DFT results

Pd2B (Pnnm), (001) surface, 7.8 Å film
functional: DFT-LDA
remark: doubtful: it includes the strain energy of another functional's geometry
surface energy: 2.33 J/m²

CsTlCu2Cl4 (I222), (010) surface, 4.0 Å film
functional: GGA-PBEsol
ionization potential: 5.54 eV

Pt3Rh (I4/mmm), substitutional Au on the Rh site, 1 in 8
functional: r2SCAN meta-GGA
density of states within about 0.4 eV of the Fermi level: 1.531 states/eV per atom

W2SeTe3, As substituting for Te (site 1 of 3) in a sheet, 1 in 18
functional: HSE06 hybrid DFT
remark: doubtful: it includes the strain energy of another functional's geometry
substitution energy: 1.01 eV

Ca4F2O3 (C2/m), substitutional S on the O site (6-fold site), 1 in 9
functional: r2SCAN+D3(BJ)-ATM
substitution energy: 2.54 eV

orthorhombic CuO2Sr, (100)-oriented surface, 3.6 Å film
functional: GGA-PBEsol
density of states within about 0.2 eV of the Fermi level: 0.233 states/eV per atom

Zr6RuBi2 (P31m), Hf substituting for Zr (14-fold site), 1 in 18
functional: HSE06 hybrid DFT
substitution energy: 0.07 eV

BaMgAg (P4/nmm)
functional: r2SCAN meta-GGA
density of states within about 0.4 eV of the Fermi level: 0.719 states/eV per atom